DFT results

Within r²SCAN, tetragonal Co2Si2V (I4/mmm) (in the Co2ZrSi2 lattice) is found to have an average nearest-neighbor distance of 2.354 Å and a ⟨d⟩ from the V site to its 16 NNs of 2.961 Å.

Within PBEsol, rhombohedral AmF2O2Rb (R-3m) ((11-20)-plane biaxial strain: +2.25%, cell clamped out of plane) is found to have an average nearest-neighbor distance of 2.221 Å, a shortest Rb–neighbor distance in the first coordination shell of 2.906 Å and a distance from rubidium to the furthest atom in its first coordination sphere of 3.144 Å.

Within PBEsol, tetragonal CoInRe (I4mm) (in the MnCoIn lattice) is found to have an average nearest-neighbor distance of 2.569 Å and a ⟨d⟩ from the Re site to its 4 NNs of 2.516 Å.

Within PBEsol, cubic Cs3F6Sc (Fm-3m) (in the Cs3TbF6 lattice) is found to have an average nearest-neighbor distance of 2.424 Å and a ⟨d⟩ from the Sc site to its 6 NNs of 2.037 Å.

Within PBEsol, trigonal CCe2N2O2 (P-3m1) (in the Sm2CN2O2 lattice) is found to have an average nearest-neighbor distance of 1.829 Å and a ⟨d⟩ from the Ce site to its 7 NNs of 2.415 Å.

cubic CdSe (Fm-3m) (+1.5% strain along [001], no Poisson relaxation) was studied in r²SCAN, where its average nearest-neighbor distance equals 2.846 Å, its shortest Cd–neighbor distance in the first coordination shell equals 2.846 Å and its distance from cadmium to the furthest atom in its first coordination sphere equals 2.888 Å.

Within HSE06, tetragonal ordered Cd0.8Zn0.2Se (I-4) ((001)-plane biaxial strain: -3.6%, cell clamped out of plane) is found to have an average nearest-neighbor distance of 2.505 Å, a shortest Zn–neighbor distance in the first coordination shell of 2.416 Å and a distance from zinc to the furthest atom in its first coordination sphere of 2.416 Å.

orthorhombic I3OP (Pmn2_1) (+1.5% strain along [001], no Poisson relaxation) was studied in HSE06+D3, where its average nearest-neighbor distance equals 2.036 Å, its shortest I–neighbor distance in the first coordination shell equals 2.410 Å and its distance from iodine to the furthest atom in its first coordination sphere equals 2.908 Å.

AuSbSn (R-3m) (on the lattice of CuSbSn) was studied in PBEsol, where its average nearest-neighbor distance equals 2.772 Å and its ⟨d⟩ from the Au site to its 8 NNs equals 2.794 Å.

monoclinic Ba2LaNbO6 (C2/m) (+3% strain along [010], no Poisson relaxation) was studied in HSE06, where its average nearest-neighbor distance equals 2.183 Å, its shortest Nb–neighbor distance in the first coordination shell equals 1.994 Å and its distance from niobium to the furthest atom in its first coordination sphere equals 2.013 Å.

Within r²SCAN, tetragonal Au3Sn (I4/mmm) is found to have an average nearest-neighbor distance of 2.970 Å, an a-axis length of 4.338 Å, a lattice parameter c of 8.116 Å and a ⟨d⟩ from the Sn site to its 8 NNs of 2.970 Å.

Within HSE06, rhombohedral As2CuRb5 (R-3m) (in the Cs5CuAs2 lattice) is found to have an average nearest-neighbor distance of 3.223 Å and an average first-shell bond length around the Rb site of 4.043 Å.